Computed values

[r2SCAN] NaPa2WO8 [No. 65]: μ_0M_s = 0.069 T
[r2SCAN] Sc2Ni9Sn [No. 123]: μ_0M_s = 0.11 T, electron spin polarisation at ε_F = -77 %
[r2SCAN] ScNbCo4 [No. 216]: μ_0M_s = 0.64 T, electron spin polarisation at ε_F = 12 %
[r2SCAN+rVV10] C26H18Br4CuN4O2 [No. 2]: μ_0M_s = 0.019 T
[r2SCAN] FeNi12Rh5 [Cmmm]: μ_0M_s = 0.93 T, electron spin polarisation at ε_F = -63 %
[r2SCAN] RbGd(SO4)2 [P2/c]: μ_0M_s = 0.46 T
[r2SCAN+U] Sr4Fe3RuO12 [No. 123]: μ_0M_s = 0.50 T, electron spin polarisation at ε_F = -21 %
[r2SCAN+rVV10] K3Ce3TiS8 [No. 166]: μ_0M_s = 0.083 T, electron spin polarisation at ε_F = 100 %
[r2SCAN] Ca3MoN3 [No. 176]: μ_0M_s = 0.087 T, electron spin polarisation at ε_F = 52 %
[r2SCAN] CrNi5Rh2 [No. 139]: μ_0M_s = 0.055 T, electron spin polarisation at ε_F = -69 %
[r2SCAN] Mg6RuGa2 [No. 189]: μ_0M_s = 0.062 T, electron spin polarisation at ε_F = 2 %
[r2SCAN] ScMnNi [No. 74]: μ_0M_s = 0.78 T, electron spin polarisation at ε_F = -38 %
[r2SCAN+U] CsMgCrF6 [No. 149]: μ_0M_s = 0.22 T
[r2SCAN] NaTl2PuF6 [No. 12]: μ_0M_s = 0.32 T
[r2SCAN+rVV10] Y3Zr3RuBi2 [P-62m]: μ_0M_s = 0.15 T, electron spin polarisation at ε_F = -10 %
[r2SCAN] Cr6Ni16Si7 [No. 225]: μ_0M_s = 0.29 T, electron spin polarisation at ε_F = 13 %
[r2SCAN+U] Ba2MgMo4O10(SeO3)4 [No. 1]: μ_0M_s = 0.047 T
[r2SCAN] ScAgIn [No. 187]: μ_0M_s = 0.072 T, electron spin polarisation at ε_F = 41 %
[r2SCAN] Ti6WCo5 [No. 71]: μ_0M_s = 0.22 T, electron spin polarisation at ε_F = 61 %
[r2SCAN+U] Mn2O3F [C2]: μ_0M_s = 1.35 T, electron spin polarisation at ε_F = 100 %
[r2SCAN] Ti2Fe5AlB2 [No. 127]: μ_0M_s = 0.50 T, electron spin polarisation at ε_F = -63 %
[r2SCAN+rVV10] EuSn2P2 [No. 166]: μ_0M_s = 0.66 T, electron spin polarisation at ε_F = 78 %
[r2SCAN] La2FeAl [No. 8]: μ_0M_s = 0.14 T, electron spin polarisation at ε_F = 29 %
[r2SCAN] Y2Fe4RhB4 [No. 69]: μ_0M_s = 0.018 T, electron spin polarisation at ε_F = 6 %